transition-state theory on optB88-vdW//r2SCAN+rVV10 run on a-HfO2 slab with 6.7 surface OH per nm², reaction O-H* + ZnEt2 → O-ZnEt* + C2H6 (ZnEt2 = diethylzinc) at a full inhibitor layer of (dimethylamino)trimethylsilane (bound by SiMe3(NMe2) + H* → SiC3H9* + C2H7N; 2.5 per nm²), A = 1.19 nm², P = 10 Pa (remark: not checked against measurements; one patch of a glass that a learned potential made; with estimated vibrations) finished: log10 of net reaction events per site per second at 150 °C, disregarding competing reactions = -1.2, log10 of net reaction events per site per second at 250 °C, disregarding competing reactions = -1.3, log10 of net reaction events per site per second at 350 °C, disregarding competing reactions = -1.4
transition-state theory on optB88-vdW//r2SCAN+rVV10 run on clean TiN(100), reaction Mo(CO)6 → Mo(CO)5* + CO* at a full inhibitor layer of thiophene (bound by thiophene → C4H3S* + ½ H2; 3.9 per nm²), A = 1.78 nm², P = 10 Pa (remark: not checked against measurements; from a constrained structure, not a true saddle; its electronic state is in doubt; the final products' energy is unknown; the inhibitors move aside, over an unknown barrier; with estimated vibrations) finished: log10 of net reaction events per site per second at 150 °C, disregarding competing reactions = -26.5, log10 of net reaction events per site per second at 250 °C, disregarding competing reactions = -21.8, log10 of net reaction events per site per second at 350 °C, disregarding competing reactions = -18.6